First-principles data

- Hf<sub>7</sub>TiN<sub>4</sub> (Imm2, no. 44): r2SCAN (remark: doubtful: the cell and its end members may not have kept one structure) energy of mixing from Ti2N and Hf2N in the P42/mnm structure 17.22 meV/atom